Relaxed structures from a DFT study of the N vacancy at the perfect basal screw dislocation in AlN (P63mc)

They can include metastable forms and reference structures, such as a clean host or a free molecule. Learned potentials proposed many of the starting structures, and made any amorphous part.

The defect in the dipole's cell (Al288N287, charge +1), relaxed in r2SCAN:
575
Lattice="16.2484 -14.9327 1.5532 16.1962 14.9327 -1.5536 0 0 12.4276" pbc="T T T"
N 22.725 7.171 -0.654
Al 10.134 7.765 -0.599
Al 20.931 7.769 -0.479
N 20.938 9.667 -0.457
Al 11.934 10.245 -0.451
N 20.927 4.704 -0.373
Al 11.945 5.285 -0.387
N 11.93 7.18 -0.439
N 17.327 7.184 -0.368
Al 15.532 7.773 -0.361
N 15.534 9.667 -0.362
Al 17.328 10.257 -0.356
N 15.538 4.691 -0.282
Al 17.328 5.29 -0.293
N 17.326 12.154 -0.287
Al 15.532 12.741 -0.263
N 11.931 2.187 -0.165
Al 20.901 2.807 -0.223
N 17.315 2.195 -0.12
Al 15.529 2.796 -0.132
N 15.555 -0.306 0.116
Al 17.341 0.302 0.095
N 20.937 -0.305 0.181
Al 11.96 0.289 0.161
N 3.777 2.201 0.183
Al 29.058 2.789 0.178
N 17.351 -2.789 0.291
Al 15.564 -2.194 0.271
Al 22.7 0.323 0.251
N 25.396 2.187 0.319
N 11.968 -2.806 0.357
Al 20.954 -2.2 0.385
N 10.204 -0.313 0.353
Al 10.176 -2.196 0.504
Al 7.446 2.788 0.519
N 10.164 -5.276 0.625
Al 22.76 -4.675 0.624
N 22.741 -2.777 0.595
N 7.443 4.684 0.581
Al 25.442 5.269 0.604
N 26.385 -5.27 0.931
Al 6.534 -4.674 0.933
N 9.216 7.172 0.939
Al 23.639 7.762 0.874
N 6.525 -2.774 0.961
Al 23.66 2.788 1.038
N 23.658 4.684 0.975
Al 9.229 5.273 0.952
Al 26.397 -2.194 1.054
N 20.022 7.187 1.092
Al 12.838 7.768 1.122
N 12.84 9.66 1.11
Al 20.027 10.254 1.114
N 28.184 -2.795 1.198
Al 4.733 -2.199 1.173
N 26.419 -0.308 1.205
N 9.182 2.184 1.234
N 12.849 4.687 1.193
Al 20.02 5.294 1.181
N 14.632 7.18 1.193
Al 18.227 7.774 1.178
N 18.231 9.669 1.188
Al 14.633 10.253 1.193
Al 6.484 0.323 1.305
N 18.228 4.696 1.267
Al 14.639 5.285 1.256
N 14.633 12.149 1.274
Al 18.228 12.74 1.274
N 4.723 -0.301 1.373
N 31.78 -0.292 1.436
Al 28.178 0.288 1.397
N 14.628 2.192 1.437
N 19.993 2.199 1.373
Al 12.84 2.794 1.375
Al 18.214 2.8 1.411
Al 1.121 0.3 1.461
N 14.652 -12.734 1.668
Al 18.246 -12.139 1.698
N 12.876 -0.308 1.729
N 18.245 -0.299 1.674
Al 14.652 0.296 1.655
Al 20.028 0.31 1.687
N 28.147 2.192 1.717
N 18.259 -10.237 1.839
N 14.661 -2.796 1.833
Al 18.255 -2.193 1.839
Al 4.687 2.804 1.779
N 12.872 -10.245 1.914
Al 14.662 -9.659 1.853
Al 20.053 -9.645 1.928
N 14.657 -7.758 1.913
Al 18.259 -7.169 1.933
N 18.256 -5.273 1.92
Al 14.656 -4.686 1.925
N 20.042 -2.788 1.938
Al 12.867 -2.199 1.885
Al 9.225 0.273 1.899
N 6.441 2.176 1.939
Al 26.37 2.794 1.884
N 20.05 -7.75 2.017
Al 12.86 -7.175 1.988
N 12.869 -5.281 2
Al 20.056 -4.683 1.997
N 23.72 -0.296 1.95
N 9.242 -2.783 2.102
N 26.376 4.682 2.11
Al 6.51 5.269 2.123
N 9.239 -7.763 2.17
Al 23.673 -7.171 2.235
N 23.675 -5.267 2.202
Al 9.246 -4.682 2.196
Al 23.676 -2.19 2.161
N 7.455 -5.268 2.461
Al 25.471 -4.679 2.469
Al 7.456 -2.19 2.502
Al 22.724 5.271 2.539
N 22.726 7.171 2.453
Al 10.134 7.764 2.508
N 25.457 -2.778 2.562
N 10.159 4.683 2.552
Al 20.931 7.769 2.628
N 3.824 -2.782 2.726
N 7.506 -0.296 2.711
N 22.655 2.175 2.725
N 20.927 4.705 2.734
Al 11.945 5.285 2.72
N 11.93 7.179 2.668
N 17.327 7.183 2.739
Al 15.533 7.772 2.746
N 15.534 9.666 2.745
N 20.939 9.667 2.65
Al 11.934 10.245 2.656
Al 29.088 -2.197 2.78
Al 25.441 0.272 2.765
Al 10.155 2.797 2.776
N 15.537 4.69 2.825
Al 17.328 5.289 2.814
Al 17.328 10.258 2.75
N 17.325 12.154 2.82
Al 15.532 12.742 2.843
N 29.094 -0.299 2.935
N 11.931 2.188 2.943
Al 20.901 2.808 2.884
N 2.028 -0.292 2.988
Al 3.81 0.308 2.976
Al 30.873 0.295 3.007
N 17.315 2.197 2.988
Al 15.528 2.795 2.975
N 17.344 -12.732 3.227
Al 15.556 -12.145 3.239
N 15.557 -0.301 3.226
Al 17.342 0.303 3.202
N 20.938 -0.305 3.289
Al 11.96 0.289 3.267
N 3.777 2.201 3.29
Al 29.058 2.79 3.284
N 15.565 -10.243 3.388
Al 17.358 -9.653 3.4
N 17.35 -2.788 3.398
Al 15.56 -2.194 3.373
Al 22.7 0.324 3.358
N 25.396 2.187 3.426
N 20.96 -10.229 3.48
Al 11.964 -9.655 3.495
N 11.954 -7.757 3.548
N 17.354 -7.755 3.475
Al 15.56 -7.174 3.468
N 15.563 -5.277 3.471
Al 17.358 -4.682 3.466
N 11.967 -2.804 3.466
Al 20.955 -2.2 3.491
N 10.204 -0.312 3.46
Al 20.964 -7.17 3.587
N 20.963 -5.271 3.566
Al 11.958 -4.694 3.562
Al 10.177 -2.196 3.611
Al 7.446 2.788 3.626
Al 10.154 -7.174 3.708
N 10.165 -5.275 3.733
Al 22.759 -4.675 3.731
N 22.742 -2.776 3.702
N 7.443 4.684 3.688
Al 25.442 5.269 3.709
N 22.755 -7.763 3.763
N 26.385 -5.27 4.038
Al 6.535 -4.674 4.04
N 9.216 7.172 4.046
Al 23.64 7.762 3.981
N 6.526 -2.775 4.068
Al 23.66 2.788 4.145
N 23.659 4.684 4.082
Al 9.229 5.273 4.058
Al 26.397 -2.194 4.16
N 20.022 7.187 4.199
Al 12.838 7.768 4.229
N 12.84 9.661 4.216
Al 20.026 10.254 4.221
N 28.183 -2.795 4.305
Al 4.734 -2.2 4.28
N 26.419 -0.308 4.312
N 9.182 2.185 4.341
N 12.849 4.688 4.3
Al 20.02 5.294 4.287
N 14.632 7.18 4.3
Al 18.227 7.774 4.284
N 18.231 9.669 4.295
Al 14.633 10.254 4.299
Al 6.485 0.323 4.411
N 18.228 4.697 4.375
Al 14.639 5.285 4.363
N 14.633 12.15 4.381
Al 18.228 12.741 4.381
N 4.723 -0.301 4.481
N 31.78 -0.291 4.543
Al 28.178 0.289 4.503
N 14.627 2.194 4.546
N 19.993 2.199 4.48
Al 12.84 2.795 4.482
Al 18.214 2.801 4.517
Al 1.121 0.301 4.567
N 14.651 -12.734 4.776
Al 18.245 -12.138 4.803
N 12.876 -0.306 4.837
N 18.245 -0.298 4.782
Al 14.652 0.298 4.761
Al 20.028 0.311 4.794
N 28.147 2.193 4.824
N 18.26 -10.237 4.945
N 14.661 -2.795 4.945
Al 18.255 -2.192 4.94
Al 4.687 2.805 4.885
N 12.873 -10.245 5.021
Al 14.663 -9.658 4.954
Al 20.053 -9.645 5.033
N 14.658 -7.757 5.022
Al 18.259 -7.169 5.034
N 18.257 -5.272 5.029
Al 14.657 -4.686 5.016
N 20.041 -2.788 5.045
Al 12.867 -2.198 4.991
Al 9.225 0.273 5.006
N 6.441 2.176 5.046
Al 26.37 2.795 4.991
N 20.05 -7.75 5.123
Al 12.86 -7.174 5.092
N 12.87 -5.28 5.111
Al 20.056 -4.683 5.1
N 23.72 -0.295 5.058
N 9.242 -2.783 5.21
N 26.376 4.683 5.216
Al 6.511 5.269 5.23
N 9.24 -7.762 5.277
Al 23.673 -7.171 5.342
N 23.675 -5.268 5.309
Al 9.247 -4.682 5.302
Al 23.676 -2.19 5.267
N 7.457 -5.267 5.569
Al 25.471 -4.679 5.576
Al 7.456 -2.19 5.609
Al 22.723 5.271 5.646
N 22.725 7.171 5.559
Al 10.134 7.765 5.615
N 25.457 -2.778 5.669
N 10.159 4.683 5.659
Al 20.931 7.769 5.735
N 3.823 -2.782 5.833
N 7.507 -0.295 5.818
N 22.654 2.175 5.832
N 20.927 4.705 5.841
Al 11.945 5.285 5.826
N 11.93 7.18 5.775
N 17.327 7.184 5.846
N 20.938 9.667 5.757
Al 11.934 10.245 5.763
Al 29.088 -2.196 5.887
Al 25.441 0.272 5.872
Al 10.155 2.798 5.883
N 15.538 4.691 5.932
Al 17.328 5.29 5.92
Al 15.532 7.773 5.853
N 15.534 9.667 5.852
Al 17.328 10.258 5.857
N 17.325 12.155 5.926
N 29.095 -0.298 6.041
Al 20.901 2.808 5.991
Al 15.532 12.742 5.95
N 2.027 -0.291 6.095
Al 3.81 0.309 6.082
Al 30.873 0.297 6.114
N 11.931 2.189 6.051
N 17.315 2.198 6.096
Al 15.528 2.797 6.081
N 17.344 -12.73 6.334
Al 15.555 -12.144 6.344
N 15.557 -0.3 6.336
Al 17.342 0.305 6.309
N 20.938 -0.305 6.397
Al 11.96 0.291 6.373
N 3.777 2.203 6.397
Al 29.057 2.79 6.391
N 15.565 -10.239 6.495
Al 17.36 -9.654 6.503
N 17.35 -2.788 6.505
Al 15.563 -2.189 6.474
Al 22.7 0.324 6.465
N 25.396 2.187 6.533
N 20.96 -10.228 6.587
Al 11.963 -9.655 6.598
N 17.354 -7.755 6.581
Al 15.565 -7.176 6.566
N 15.567 -5.279 6.585
Al 17.361 -4.677 6.565
N 11.968 -2.805 6.576
Al 20.954 -2.2 6.597
N 10.205 -0.312 6.568
N 11.955 -7.756 6.655
Al 20.964 -7.17 6.692
N 20.961 -5.271 6.673
Al 11.955 -4.692 6.663
Al 10.176 -2.195 6.718
Al 7.446 2.788 6.732
Al 10.152 -7.175 6.814
N 10.168 -5.276 6.843
Al 22.76 -4.675 6.837
N 22.741 -2.776 6.81
N 7.443 4.685 6.795
Al 25.441 5.269 6.816
N 22.754 -7.763 6.87
N 26.385 -5.27 7.145
Al 6.534 -4.673 7.146
Al 23.638 7.762 7.087
N 6.525 -2.774 7.175
N 23.658 4.685 7.189
Al 9.229 5.273 7.165
N 9.216 7.172 7.153
Al 26.397 -2.194 7.267
Al 23.659 2.788 7.252
N 20.022 7.187 7.306
Al 12.838 7.769 7.335
N 12.84 9.661 7.323
Al 20.026 10.255 7.328
N 28.183 -2.795 7.412
Al 4.733 -2.199 7.386
N 26.419 -0.307 7.419
N 9.182 2.185 7.448
N 12.849 4.689 7.407
Al 20.02 5.294 7.394
N 14.632 7.181 7.407
Al 18.227 7.774 7.391
N 18.231 9.669 7.402
Al 14.633 10.254 7.406
Al 6.485 0.324 7.518
N 18.228 4.698 7.482
Al 14.639 5.286 7.47
N 14.633 12.15 7.487
Al 18.228 12.742 7.488
N 4.723 -0.3 7.587
N 31.78 -0.289 7.65
Al 28.178 0.289 7.61
N 19.992 2.199 7.587
Al 12.839 2.797 7.589
Al 18.214 2.802 7.624
Al 1.121 0.302 7.674
N 14.627 2.196 7.653
N 14.652 -12.73 7.883
Al 18.246 -12.137 7.91
N 12.879 -0.308 7.945
N 18.244 -0.3 7.891
Al 14.652 0.302 7.869
Al 20.029 0.312 7.902
N 28.147 2.195 7.93
Al 18.255 -2.191 8.043
Al 4.687 2.805 7.992
N 12.873 -10.24 8.127
N 18.259 -10.232 8.053
Al 14.662 -9.665 8.058
Al 20.056 -9.645 8.14
N 14.658 -7.743 8.129
Al 18.262 -7.173 8.134
N 18.248 -5.275 8.134
Al 14.634 -4.674 8.083
N 14.663 -2.803 8.057
Al 12.859 -2.195 8.101
Al 9.225 0.274 8.113
Al 26.369 2.794 8.098
N 20.048 -7.749 8.231
Al 12.851 -7.179 8.202
N 12.877 -5.283 8.225
Al 20.064 -4.682 8.208
N 20.037 -2.79 8.153
N 23.72 -0.296 8.165
N 6.441 2.177 8.153
N 9.241 -2.782 8.317
N 26.375 4.683 8.323
Al 6.511 5.269 8.337
N 9.239 -7.763 8.383
Al 23.673 -7.171 8.449
N 23.675 -5.267 8.416
Al 9.244 -4.681 8.409
Al 23.676 -2.19 8.374
N 7.455 -5.268 8.675
Al 25.471 -4.679 8.683
Al 7.455 -2.189 8.716
N 22.725 7.171 8.666
Al 10.134 7.765 8.722
N 25.457 -2.778 8.776
N 10.159 4.683 8.766
Al 22.723 5.271 8.753
Al 20.931 7.769 8.842
N 3.823 -2.781 8.94
N 7.507 -0.295 8.925
N 22.654 2.175 8.939
N 20.927 4.705 8.948
Al 11.945 5.286 8.934
N 11.93 7.18 8.882
N 20.938 9.667 8.864
Al 11.934 10.245 8.87
Al 29.088 -2.195 8.993
Al 25.441 0.272 8.98
Al 10.155 2.798 8.99
N 15.538 4.692 9.039
Al 17.328 5.29 9.028
N 17.327 7.184 8.953
Al 15.532 7.773 8.96
N 15.534 9.667 8.959
Al 17.328 10.258 8.964
N 17.325 12.155 9.033
N 29.094 -0.297 9.148
Al 20.901 2.808 9.098
Al 15.532 12.742 9.057
N 2.027 -0.29 9.201
Al 3.81 0.31 9.189
Al 30.873 0.297 9.221
N 11.931 2.188 9.157
N 17.314 2.198 9.202
Al 15.528 2.799 9.189
N 17.343 -12.726 9.44
N 15.558 -0.304 9.441
Al 17.342 0.307 9.416
Al 15.555 -12.142 9.452
N 20.938 -0.305 9.503
Al 11.96 0.291 9.481
N 3.777 2.203 9.504
Al 29.057 2.79 9.499
N 15.565 -10.229 9.601
Al 17.363 -9.66 9.612
N 17.341 -2.803 9.613
Al 15.558 -2.189 9.586
Al 22.701 0.324 9.572
N 25.396 2.187 9.64
N 20.96 -10.227 9.694
Al 11.961 -9.657 9.707
N 17.352 -7.739 9.688
Al 15.558 -7.246 9.682
Al 17.407 -4.674 9.68
N 11.965 -2.805 9.68
Al 20.954 -2.199 9.705
N 10.205 -0.312 9.674
N 11.952 -7.758 9.761
Al 20.965 -7.17 9.801
N 20.96 -5.271 9.78
Al 11.949 -4.69 9.777
Al 10.172 -2.194 9.825
Al 7.446 2.788 9.839
Al 10.149 -7.175 9.922
N 10.165 -5.276 9.947
Al 22.761 -4.675 9.945
N 22.741 -2.777 9.916
N 7.443 4.685 9.902
Al 25.441 5.269 9.924
N 22.754 -7.763 9.977
Al 23.638 7.762 10.195
N 26.385 -5.27 10.252
Al 6.534 -4.673 10.253
N 6.525 -2.774 10.282
N 23.658 4.684 10.295
Al 9.229 5.273 10.272
N 9.216 7.172 10.26
Al 26.397 -2.194 10.374
Al 23.659 2.788 10.359
N 20.022 7.187 10.412
Al 12.838 7.769 10.443
N 12.84 9.661 10.43
Al 20.026 10.254 10.435
N 28.184 -2.795 10.518
Al 4.733 -2.199 10.493
N 26.419 -0.308 10.526
N 12.849 4.688 10.514
Al 20.02 5.295 10.501
N 14.632 7.181 10.514
Al 18.227 7.775 10.498
N 18.231 9.67 10.509
Al 14.633 10.254 10.513
Al 6.484 0.324 10.625
N 9.182 2.185 10.555
N 18.228 4.698 10.589
Al 14.639 5.286 10.577
N 14.633 12.15 10.594
Al 18.228 12.741 10.595
N 4.723 -0.301 10.694
Al 28.178 0.289 10.718
N 19.992 2.198 10.694
Al 12.84 2.796 10.696
Al 18.214 2.802 10.732
N 31.78 -0.29 10.756
Al 1.121 0.301 10.781
N 14.628 2.195 10.758
N 14.652 -12.729 10.988
Al 18.246 -12.137 11.018
N 18.243 -0.303 10.992
Al 14.652 0.302 10.975
Al 20.028 0.31 11.008
N 28.147 2.193 11.037
N 14.666 -2.815 11.147
N 12.879 -0.311 11.05
Al 4.687 2.805 11.1
N 12.872 -10.241 11.234
N 18.258 -10.231 11.158
Al 14.661 -9.667 11.174
Al 20.055 -9.645 11.248
N 14.658 -7.744 11.233
N 18.246 -5.276 11.241
Al 12.86 -2.198 11.204
Al 18.255 -2.192 11.164
Al 9.225 0.274 11.22
Al 26.37 2.794 11.205
N 20.049 -7.748 11.337
Al 12.849 -7.18 11.308
Al 18.261 -7.173 11.26
N 12.867 -5.286 11.316
Al 14.629 -4.683 11.285
Al 20.062 -4.682 11.318
N 20.038 -2.79 11.258
N 23.72 -0.296 11.271
N 6.441 2.176 11.26
N 9.241 -2.783 11.423
N 26.375 4.682 11.43
Al 6.511 5.269 11.445
N 9.239 -7.763 11.491
N 23.675 -5.268 11.523
Al 9.244 -4.681 11.516
Al 23.676 -2.19 11.481
Al 23.673 -7.17 11.556
N 7.455 -5.268 11.782
Al 25.471 -4.679 11.79
Al 7.455 -2.19 11.823
N 25.457 -2.778 11.882
N 10.159 4.683 11.873
Al 22.724 5.271 11.86
N 3.823 -2.782 12.047
N 7.506 -0.295 12.032
N 22.654 2.175 12.045
Al 29.088 -2.196 12.1
Al 25.441 0.272 12.087
Al 10.155 2.797 12.097
N 2.027 -0.292 12.308
N 29.094 -0.299 12.255
Al 3.81 0.309 12.296
Al 30.873 0.295 12.329
N 17.344 -12.729 12.547
Al 15.555 -12.144 12.561
N 15.564 -10.239 12.708
Al 17.359 -9.655 12.724
N 20.96 -10.228 12.801
Al 11.963 -9.656 12.818
N 17.354 -7.756 12.796
Al 15.565 -7.178 12.798
N 15.565 -5.281 12.784
Al 17.36 -4.678 12.794
N 11.954 -7.757 12.868
Al 20.964 -7.17 12.91
N 20.961 -5.271 12.886
Al 11.951 -4.694 12.891
Al 10.152 -7.175 13.029
N 22.755 -7.763 13.084
